Simulation summary

formula	space group	system	method	result
NbB4	Immm	-	DFT-r2SCAN	volume 9.1 A^3/atom
Zr2Ti3Ge4	P21/c	+0.8% (001) biaxial strain	DFT-PBEsol	density of states within about 0.4 eV of the Fermi energy 0.616 states/eV per atom; energy relative to the unstrained structure 1.678 meV/atom; average in-plane stress (tensile positive) 2.464 GPa